Within r²SCAN, a Ce-for-Ba substitution in cubic perovskite BaMoO3 (12.5% Ce) is found to have a DOS within ~0.4 eV of E_F of 0.647 states/eV per atom.
Within PET-OMat-S (machine-learned potential), a Ge-for-Ga substitution (site 1 of 3) in orthorhombic Sr2Au3CuGa4 (No. 21) (1 in 12) is found to have a substitutional energy of 0.2 eV.
Within HSE06+D3, Mo2SSeTe2 (C2/m) is found to have a unit cell dimension a of 27.55 Å, a cell length b of 3.340 Å, a unit-cell parameter c of 5.784 Å, a ρ_calc of 7.111 g/cm^3, a mean distance to the closest neighbouring atom of 2.514 Å and a β (conventional cell) of 101.6 deg.
A 2D form of monoclinic HfTaS2Se2 (No. 10) (2 layers) was studied in rev-vdW-DF2, where its calculated band gap E_g equals 0.0 eV.
Within PET-OMat-S (machine-learned potential), monoclinic AlInGaTe3 (No. 12) is found to have a Debye temperature from elastic constants of 205.8 K.
A Cu-for-Co substitution in cubic Zr2Co6B (No. 225) (1 in 24) was studied in GGA-PBEsol, where its DOS within ~0.4 eV of E_F equals 0.737 states/eV per atom, its spin polarization around the Fermi energy equals -26.40 %, its total magnetic moment per cell equals 7.779 Bohr magnetons and its maximum atom-resolved spin moment equals 0.588 Bohr magnetons.
A Na-for-Ag substitution in trigonal AgAlS2 (No. 156) (11.1% Na) was studied in MN15, where its calculated largest gap near E_F equals 4.673 eV and its calculated HOMO-LUMO gap equals 4.673 eV. As measured, undoped AgAlS2 (chalcopyrite, I-42d) has a band gap of 3.13 eV.
Within TM, a neutral Si monovacancy in cubic V6WSi (No. 200) (32-atom cell, from the pure elements) (remark: doubtful: it includes the strain energy of another functional's geometry) is found to have an E_form of 5.7 eV.
The (10-10) face of rhombohedral Ca4Zn3Sn (No. 166) (6.0 Å film) was studied in HSE (remark: doubtful: it includes the strain energy of another functional's geometry), where its specific surface energy equals 0.7 J/m².
A S-for-O substitution (site 2 of 3) in monoclinic BaWO4 (No. 11) (1 in 16) was studied in r²SCAN, where its unit cell dimension a equals 4.496 Å, its cell length b equals 5.639 Å, its unit-cell parameter c equals 7.687 Å, its mean shortest interatomic distance from the doping site equals 2.252 Å and its lattice volume change on a per-atom basis equals 5.014 %.
The (010) surface of Na5Cl4Br (C2/m) (6.0 Å film) was studied in HSE, where its ionization energy equals 6.8 eV.
monoclinic Y3Ag8 (No. 12) was studied in GGA-PBEsol, where its bulk modulus B equals 89 GPa.
Within r2SCAN+D3(BJ)-ATM, a neutral O monovacancy (site 7 of 7) in triclinic ThTa2O7 (No. 2) (40-atom cell, from the pure elements) (remark: doubtful: it includes the strain energy of another functional's geometry) is found to have an E_form of 5.7 eV.
Within GGA-PBEsol, a Cr-for-Fe substitution (next to 3 Fe and 5 Si) in trigonal Fe2Si (No. 164) (1 in 24) (remark: doubtful) is found to have a substitutional energy of 0.6 eV.
A Mn-for-Ni substitution in tetragonal Zr4NiGa (No. 97) (1 in 4) was studied in r²SCAN, where its DOS within ~0.4 eV of E_F equals 1.058 states/eV per atom, its spin polarization around the Fermi energy equals -0.12 %, its total magnetic moment per cell equals 2.263 Bohr magnetons and its maximum atom-resolved spin moment equals 3.364 Bohr magnetons.
Within PBEsol+DMFT, a Co-for-Pt substitution (3-fold site) in rhombohedral Pt2S3 (No. 166) (1 in 12) is found to have a maximum PM-phase persistent d-shell moment of 0.260 Bohr magnetons and a highest instantaneous on-site magnetic moment of the d electrons of 1.469 Bohr magnetons.
The (0 1 0) face of orthorhombic ordered Cd0.5Hg0.5S (No. 26) (7.2 Å film) was studied in vdW-DF3-opt2, where its EA equals 5.0 eV.
Within HISS, the (1 0 0) face of orthorhombic Rh5Ge2Si (No. 55) (5.4 Å film) is found to have a calculated band gap E_g of 0.0 eV.
A Cd-for-Ag substitution in monoclinic Au3Ag2Sn2 (No. 12) (1 in 8) was studied in GGA-PBEsol, where its unit cell dimension a equals 11.65 Å, its cell length b equals 3.687 Å, its unit-cell parameter c equals 6.728 Å, its avg. dopant–NN distance (12 neighbors) equals 3.099 Å and its lattice volume change on a per-atom basis equals 2.681 %.
Within WC, hexagonal Fe3GaSi2 (No. 191) is found to have a DOS within ~0.4 eV of E_F of 0.614 states/eV per atom, a spin polarization around the Fermi energy of -52.05 % and a maximum atom-resolved spin moment of 1.419 Bohr magnetons.
orthorhombic NbVMo2Se6Te2 (No. 44) was studied in PBEsol+DMFT, where its maximum PM-phase persistent d-shell moment equals 0.886 Bohr magnetons, its highest instantaneous on-site magnetic moment of the d electrons equals 1.982 Bohr magnetons and its ratio of the quasiparticle effective mass to the band mass equals 1.571.
Within HISS, the (1 0 0) face of tetragonal ZrAu2Al2 (No. 129) (6.1 Å film) is found to have a work function φ of 4.5 eV.
A neutral Mg monovacancy in tetragonal MgAu6 (No. 123) (28-atom cell) was studied in r²SCAN, where its DOS within ~0.4 eV of E_F equals 0.253 states/eV per atom.
tetragonal ordered Cs0.5Li0.5I (No. 129) was studied in PBEsol+SOC, where its ΔH_f equals -1.5 eV atom⁻¹.